We ran r2SCAN on VAl3 (space group I4/mmm) (D022 structure, in shear on (001) along [110], other stresses relaxed) (remark: run without spin, though a magnetic state lies lower at the highest stress) and found that its min. phonon freq. (14% shear strain, small-supercell q-points, excl. Γ acoustic modes, imaginary if < 0) is 3.08 THz and its min. phonon freq. (17.5% shear strain, small-supercell q-points, excl. Γ acoustic modes, imaginary if < 0) is 1.82 THz. We ran r2SCAN on NiSi (space group Pnma) (MnP-type structure, axes b < a < c, in hydrostatic tension) (remark: past the first instability in r2SCAN) and found that its min. phonon freq. (8% avg. linear strain, small-supercell q-points, excl. Γ acoustic modes, imaginary if < 0) is 1.79 THz and its min. phonon freq. (10% avg. linear strain, small-supercell q-points, excl. Γ acoustic modes, imaginary if < 0) is -1.05 THz.